Simulation summary

Ti4Pd4Zn (I4/mmm), neutral Ti vacancy, 27-atom cell, from the pure elements by vdW-DF2 (remark: doubtful: it includes the strain energy of another functional's geometry) → formation enthalpy 0.85 eV